Calculations on C54 TiSi2(001) under a thin melt-quenched SiOCH layer (layer of 53 atoms per nm², mean of 2 samples, 157 Å² surface cell, with a the shortest axis and c the longest) with r²SCAN (remark: a learned potential made the layer; the bare face reconstructs in this cell) yield a mean Si-C bond length between added atoms and the substrate of 1.88 Å, a mean Si-H bond length between added atoms and the substrate of 1.68 Å, a mean Si-O bond length between added atoms and the substrate of 1.75 Å, a mean Ti-C bond length between added atoms and the substrate of 2.44 Å, a mean Ti-H bond length between added atoms and the substrate of 1.88 Å and a mean Ti-O bond length between added atoms and the substrate of 2.13 Å.